Calculated properties

Task: estimate the G0W0@ωB97X-D3(BJ)//ωB97X-D3(BJ) result for gaseous AlFBr2 (name: dibromofluoroaluminium).
Answer: IE of occupied level 1, numbered from the top with degenerate levels merged 11.3 eV

Q: What does HSE give for La on Si's site with added H near the interface of nitrided SiO2 on the polar faces of 4H-SiC (d = 2.9 Å into 4H-SiC, interface 1, 4H-SiC (0001) (Si face)/nitrided SiO2) (remark: one site in one model)?
A: The net spin moment, q = -2 is 0.00 Bohr magnetons.

Q: What does r2SCAN+rVV10 give for a Cl atom (in BCl2; bonded to B; one of 2 alike) of reacted BCl3 (split into BCl2 (on C) and Cl (on C)) on clean, symmetrically dimerized (2×1) diamond(100) surface (adsorption density 0.99 nm⁻²) (remark: other products may be lower)?
A: The length of the Cl–B bond is 1.75 angstrom and the height relative to the topmost heavy atom of the surface before adsorption is 2.4 angstrom.

Task: estimate the PBEsol on r2SCAN geometries result for W-site Ga in amorphous WSi2 (averaged over sites) (remark: not checked against measurements; a learned potential made the glass).
Answer: E_sub (vs. bulk Ga and bulk W) 1.46 eV

Q: What does LAK on r2SCAN geometries give for an O atom (bonded to 3 Ga at 1.85 to 1.89 Å) (the higher in coupling of 2 such) in amorphous Ga2O3 (defect-free, quenched sample 7) (remark: such values missed their lab check; a learned potential made the glass)?
A: The ¹⁷O C_Q is 5.33 MHz.

Q: What does ωB97X-D3(BJ) give for the gas-phase oxidative addition RuCl4 + HCl → RuHCl5?
A: The internuclear distance of the reacting Cl–H bond in the second reactant is 1.28 angstrom, the Cl–H Mayer bond order in the second reactant (reacting bond) is 0.99 and the Hirshfeld charge on Cl in the second reactant is -0.13 e.

Q: What does r2SCAN+rVV10//rev-vdW-DF2 give for SiHCl3* dissociation to SiCl3* + H* over I-precovered (5.9 nm⁻²), Si-terminated C54-TiSi2(111) (lateral cell area: 1.36 nm²) (remark: the same calculation in rev-vdW-DF2 missed its lab check on clean surfaces' barriers; the layer has a lower arrangement that the search missed; the barrier may be too high, as the path starts above the reactants' lowest state; the surface itself rearranges; the layer rearranges into a higher form than its reference, and a lower one may exist)?
A: The activation energy from the adsorbed reactant is 1.52 eV and the ETS relative to the gas-phase reactant is 1.18 eV.

Task: estimate the r2SCAN+rVV10 result for the etch step (*Ge)(*Si)GeF2 + HF(g) → (*Si)GeF3 + *GeH (HF breaking the Ge-Ge back bond; once the site has reacted with 1 HF) on hydrogen-passivated Si0.5Ge0.5(100)-2×1 surface with a single H bonded to every dimer atom (reacting Ge with initial Ge–F 1.75, 1.77 Å, Ge–Si 2.39 Å and Ge–Ge 2.43 Å, 2.43 Å bond cleaved, 1.22 nm² supercell) (remark: one random arrangement of the alloy).
Answer: change in outward dipole moment per cell from the initial surface to the transition state -0.12 e Å, transition-state Hirshfeld charge of the reacting fluorine atom -0.14 e, transition-state Hirshfeld charge of the reacting hydrogen atom 0.03 e and change Δp in the outward component of the cell's electric dipole moment from the starting surface to the final state with products adsorbed -0.12 e Å

Task: estimate the HSE06 ΔSCF on r2SCAN geometries result for an O atom (neighbours Ga at 1.85 Å (which has 4 O), Zn at 1.89 Å (4 O), Zn at 1.98 Å (4 O), Ga at 2.17 Å (5 O); 2.5 Å from the defect) at interstitial H (charge -1; as H on metal; nearest metals Ga at 1.6 Å, Zn at 2.2 Å, Ga at 2.5 Å, Zn at 2.9 Å and Zn at 3.0 Å) in amorphous Ga-Zn oxide (Ga:Zn = 1:1) (remark: not checked against measurements; a learned potential made the glass; usually not the lowest form at this charge; without the cell's charged background, about 0.2 eV higher per unit of positive charge).
Answer: O 1s BE shift vs. mean O BE of the defect-free film 0.46 eV

Q: What does RPBE//rev-vdW-DF2 give for HfNBr3* → HfBr3* + N* on the Hf/N-terminated HfN(100) surface (remark: no saddle, and the path may rise further)?
A: The barrier along the proposed path, relative to the adsorbed reactant is 2.97 eV.

Q: What does HISS give for a Ga vacancy near the interface of SiO2 on the polar faces of Al0.25Ga0.75N (3.9 Å into the Al0.25Ga0.75N from interface 2, the N face, (000-1), of Al0.25Ga0.75N against SiO2, at a site bonded to 4 N) (remark: one site in one model; the defect moves or rebonds away from this site; a broken-symmetry spin state; the same calculation in HSE06 missed its lab check)?
A: The effective U for charge state +1 is -0.35 eV.

Task: estimate the r2SCAN ΔSCF on r2SCAN+rVV10 geometries result for an I atom (bonded to 2 Hf of the surface) of reacted TiI4 (split into I3Ti (on Hf and O) and I (on Hf)) on clean monoclinic HfO2(-111) surface (adsorption density 0.76 nm⁻²) (remark: its lab check passed, but had no case like this; other products may be lower).
Answer: I 3d5/2 core-level binding energy (CLBE, from the surface's pre-adsorption vacuum level, aligned to one measured peak) 624.04 eV